Formula, System, Theory, Remark, Minimum Si–N bond length [Å], Largest bonded Si–N distance [Å], Surface–adsorbate Si–Cl bond length [Å]
adsorbate-free β-Si3N4(10-10), "surface Si atom (bonded to 3 N, and to Cl of the adsorbate; 0.4 Å above the adsorbate-free surface's top heavy atom) beside reacted AlMe2Cl (split into CH3Al (on N), CH3 (on Si) and Cl (on Si)), coverage 0.76 per nm²", r2SCAN+rVV10, other products may be lower, 1.68, 1.74, 2.06